Computed values

RbAgS3 (C2/c) by r2SCAN -> calculated bandgap 1.38 eV